Task: estimate the DFT-PBEsol result for the rhombohedral ZrWTi₂C₄ (112̄0) surface (space group R3̄m) (7.8 Å slab).
Answer: γ_surf 3.4 J/m2

Task: estimate the DFT-r2SCAN result for the tetragonal KNi₂Se₂ (100) surface (space group I4/mmm) (7.7 Å slab).
Answer: γ_surf 0.4 J/m2

Q: What does DFT-r2SCAN give for the rhombohedral ordered AlSb₀.₅P₀.₅ (112̄0) surface (space group R3m) (6.2 Å slab) (remark: doubtful: it includes the strain energy of another functional's geometry)?
A: The γ_surf is 0.7 J/m2.

Q: What does MACE-MPA-0 (machine-learned potential) give for the orthorhombic NiSi (010) surface (space group Pmmn) (8.2 Å slab) (remark: doubtful)?
A: The γ_surf is 1.7 J/m2.

Q: What does DFT-PBEsol give for the hexagonal WCo (112̄0) surface (space group P6̄m2) (6.7 Å slab)?
A: The γ_surf is 3.1 J/m2.

Q: What does PET-MAD-S 1.6 (machine-learned potential) give for the epsilon-Ag₃Sn (100) surface (4.8 Å slab)?
A: The γ_surf is 0.7 J/m2.

Task: estimate the CHGNet 0.3.0 (machine-learned potential) result for the orthorhombic Sr₂Pt₂Cd (100) surface (space group Immm) (4.5 Å slab).
Answer: γ_surf 0.5 J/m2

Q: What does PET-OMat-S (machine-learned potential) give for the (001) surface of IrCoGeSi (space group P21) (9.6 Å film)?
A: The γ_surf is 1.3 J/m2.

Q: What does MACE-MPA-0+D3(BJ) (machine-learned potential) give for the rock-salt RbH (110) surface (space group Fm3̄m) (16.8 Å slab)?
A: The γ_surf is 0.4 J/m2.

Q: What does MACE-MPA-0 (machine-learned potential) give for the (110) surface of WNi (space group P4/mmm) (11.3 Å film)?
A: The γ_surf is 3.0 J/m2.

As measured, Pb (Fm-3m) has a mean surface energy of 0.62 J/m² (high temperature, near melting point).
Q: What does rev-vdW-DF2 give for the (10-10) surface of hcp Pb (space group P63/mmc) (12.0 Å film)?
A: The γ_surf is 0.5 J/m2.

Task: estimate the EAM (force field) result for the monoclinic AgCu (001) surface (space group C2/m) (17.2 Å slab).
Answer: γ_surf 1.2 J/m2

Q: What does MACE-MPA-0 (machine-learned potential) give for the hexagonal HfSi (101̄0) surface (space group P6₃/mmc) (15.9 Å slab)?
A: The γ_surf is 1.4 J/m2.

Q: What does DFT-PBE give for the tetragonal ZrCuSiAs (100) surface (space group P4/nmm) (5.5 Å slab) (remark: doubtful: it includes the strain energy of another functional's geometry)?
A: The γ_surf is 1.7 J/m2.

Q: What does PW91 give for the PtCoO₂ delafossite (112̄0) surface (5.6 Å slab) (remark: doubtful: it includes the strain energy of another functional's geometry)?
A: The γ_surf is 1.7 J/m2.

Task: estimate the vdW-DF result for the (111) surface of L12 Fe3Pd (space group Pm-3m) (8.5 Å film) (remark: doubtful: it includes the strain energy of another functional's geometry).
Answer: γ_surf 1.8 J/m2